the trigonal lanthanum yttrium oxide(11-20) surface [P3m1] (film 5.7 angstroms in thickness) was studied in LDA, where its surface energy σ equals 1.48 J/m^2. the chalcopyrite beryllium silicon nitride(110) surface (film 10.1 angstroms in thickness) was studied in RPBE (remark: doubtful: it includes the strain energy of another functional's geometry), where its surface energy σ equals 2.21 J/m^2. Within PBEsol+D3(BJ), the (11-20) face of trigonal calcium aluminum germanide (CaAl2Ge2) [P-3m1] (film 8.4 angstroms in thickness) is found to have an ionization potential (IP) of 3.88 eV. rhombohedral GeSi7 [R3m] was studied in LDA, where its lattice parameter a equals 3.846 Å and its unit cell dimension c equals 37.60 Å. Ni-site Fe in orthorhombic platinum nickel silicide (PtNiSi2) [Pmn2_1] (1-in-8 replacement) was studied in PET-OMat-S (machine-learned potential), where its energy of substitution equals -0.02 eV. The (11-20) surface of NaAgClBr [R3m] (4.1 Å film) was studied in PBEsol, where its surface energy σ equals 0.21 J/m^2. cubic FeMn intermetallic [Pm-3m] was studied in PBEsol, where its calculated electronic band gap equals 0.00 eV. The (11-20) face of trigonal indium gallium aluminum arsenide (InGaAlAs3) [P3m1] (film 6.2 angstroms in thickness) was studied in PBE, where its CBM depth below vacuum equals 4.74 eV. A 2D slab of SnGeS4 was studied in HSE06@PBE, where its CBM depth below vacuum equals 5.24 eV. Within r2SCAN, the (111) surface of Co3Pt [Pm-3m] (8.3 Å film) is found to have a magnetization M of 1.51 μ_B/atom. The (010) face of monoclinic In4Sn intermetallic [C2/m] (film 7.1 angstroms in thickness) was studied in PBE, where its average nearest-neighbor distance equals 3.231 Å, its slab thickness between the outermost nuclei equals 5.315 Å and its shortest nearest-neighbor distance equals 3.164 Å. Within PBE, the (010) face of orthorhombic LaAu intermetallic [Cmcm] (film 22.7 angstroms in thickness) (remark: doubtful: it includes the strain energy of another functional's geometry) is found to have a surface energy σ of 0.89 J/m^2. A15 Nb3Al [Pm-3n] was studied in r2SCAN, where its volumetric mass density equals 7.286 g/cc, its average nearest-neighbor distance equals 2.669 Å, its lattice parameter a equals 5.184 Å and its average bond length from Al to its 12 closest atoms equals 2.898 Å. Experiment gives it a density of 7.3 g/cm³ (A15) and a = 5.187 Å (Cr3Si type). The (010) face of orthorhombic TiW4 intermetallic [Fmmm] (film 9.0 angstroms in thickness) was studied in PBE (remark: doubtful: it includes the strain energy of another functional's geometry), where its surface energy σ equals 3.00 J/m^2. Within MACE-MPA-0 (machine-learned potential), MnFePtNi5 [P4/mmm] is found to have a G_H of 95.49 GPa, a VRH Young's modulus of 246.9 GPa, an elastic stiffness constant C11 of 289.7 GPa, an elastic stiffness constant C12 of 153.4 GPa, an elastic stiffness constant C13 of 158.1 GPa and an elastic stiffness constant C33 of 269.1 GPa. The (111) surface of Ni [Fm-3m] (13.8 Å film) was studied in PBE (remark: doubtful: it includes the strain energy of another functional's geometry), where its surface energy σ equals 1.89 J/m^2. In the lab, Ni (Fm-3m) shows a mean surface energy of 1.86 J/m² (in ultra high vacuum or helium). Within WC, the (100) surface of HfNiSi2 [Pmn21] (5.7 Å film) is found to have a work function φ of 4.14 eV. Within PBE+D3(BJ), a 2D slab of monoclinic hafnium zirconium sulfide (Hf3Zr2S10) [C2/m] (layer count 1) is found to have an average nearest-neighbor distance of 2.543 Å, a height difference Δz between the highest and lowest atoms of 2.921 Å, a lattice parameter a of 3.628 Å and a unit cell dimension b of 31.38 Å. the FeB-type titanium monosilicide(001) surface (film 9.9 angstroms in thickness) was studied in MACE-MPA-0 (machine-learned potential), where its surface energy σ equals 2.36 J/m^2. monoclinic Ti2SiO6 [C2] was studied in revPBE (remark: doubtful: it includes the strain energy of another functional's geometry), where its mixing energy relative to SiO2 and TiO2 in the P3221 structure equals -0.504 meV per atom. CdZnNbVO7 [P1] was studied in PBE, where its aggregate shear-wave velocity V_S equals 2.474 km/s and its Debye temperature from elastic wave velocities equals 338.7 K. tetragonal rubidium palladium silver fluoride (Rb2PdAgF6) [I4/mmm] was studied in PBEsol, where its lattice parameter a equals 6.112 Å, its unit cell dimension c equals 8.672 Å, its volumetric mass density equals 5.118 g/cc, its average nearest-neighbor distance equals 2.269 Å and its shortest nearest-neighbor distance equals 2.019 Å. Within LDA, a 2D slab of tetragonal Fe2AsCl [P4mm] (3-layer slab) is found to have a magnetization M of 1.23 μ_B/atom. the α-quartz silicon dioxide(0001) surface (film 7.4 angstroms in thickness) was studied in HSE06@PBE, where its ionization potential (IP) equals 9.82 eV. Experiment gives SiO2 (amorphous) an ionisation energy of 9.4 eV. A sheet of SnPtSe4 was studied in MACE-MPA-0 (machine-learned potential), where its enthalpy of formation equals -0.35 eV per atom. The (010) face of monoclinic NaLaGa8 intermetallic [C2/m] (film 6.6 angstroms in thickness) was studied in PBE, where its surface energy σ equals 0.64 J/m^2. cubic cobalt [Fm-3m] was studied in PBE, where its lattice parameter a equals 3.528 Å, its volumetric mass density equals 8.911 g/cc, its average nearest-neighbor distance equals 2.495 Å and its shortest nearest-neighbor distance equals 2.495 Å. In experiments on it, a = 3.544 Å (fcc, high-temperature phase) and the density is 8.8 g/cm³ (fcc, 298 K). the monoclinic Zr2SiGe(010) surface [P2_1/m] (film 3.9 angstroms in thickness) was studied in SevenNet-l3i5 (machine-learned potential), where its surface energy σ equals 1.71 J/m^2. Within PBE, rhombohedral sodium lithium niobium oxide (NaLiNb2O6) [R3] (remark: doubtful: it includes the strain energy of another functional's geometry) is found to have an enthalpy of formation of -2.51 eV per atom. The (100) surface of CaPd2As2 [I4/mmm] (4.3 Å film) was studied in LDA (remark: doubtful), where its DOS near E_F (about ±0.2 eV) equals 0.436 states/eV per atom. Within RPBE, the (001) surface of Al4SiO8 [C2/m] (22.1 Å film) is found to have a CBM depth below vacuum of 3.65 eV. The (11-20) surface of Ga2PBi [R3m] (6.3 Å film) was studied in AM05, where its ionization potential (IP) equals 4.40 eV.